DFT results

TASK gives Si substituting for C near the interface of nitrided SiO₂ with 4H-SiC(112̄0) (4-fold Si-coordinated site in 4H-SiC, 2.1 Å away from interface 2) (remark: one site in one model; one charge is only metastable; the same calculation in HSE06 missed its lab check) a +2/+1 trap level above the valence band edge of 4H-SiC of -0.75 eV and a +1/0 trap level above the valence band edge of 4H-SiC of -0.07 eV.